crystal; symmetry; functional; hole effective mass (harmonic mean over directions) [m0]; energy of mixing ΔE_mix (reference states: MgHgZn₂Se₄ and MgHgZn₂S₄, both in space group Cm) [meV atom⁻¹]
ordered Mg₀.₂₅Hg₀.₂₅Zn₀.₅Se₀.₅S₀.₅; Cm, no. 8; r²SCAN+D4; 0.512; -0.082